Simulation summary

Ge2SiN4 (space group R-3) by r2SCAN meta-GGA → D_calc 4.67 g/cm^3, energy relative to the most stable decomposition products -1 meV per atom, cohesive energy (E_coh) 5.05 eV per atom